Computed values

compound & symmetry & system & theory & result \\
\hline
La3IrCd3 & R-3 & (41-50) surface & r2SCAN & surface formation energy 0.81 J m-2 \\
LuMn₂Ge₂ & #139 & - & r2SCAN & crystal density 8.15 g/cm3; ΔE vs. competing phases -23 meV/atom; energy of cohesion 4.21 eV/atom; DOS at the Fermi level 0.57 per eV per atom \\
NiVO4 & C2/m & - & r2SCAN & crystal density 4.39 g/cm3; ΔE vs. competing phases 60 meV/atom; energy of cohesion 5.30 eV/atom; DOS at the Fermi level 0.26 per eV per atom \\
Ga₂₄TiSi₅O₄₈ & #10 & - & r2SCANh & ΔH_f -2.29 eV/atom \\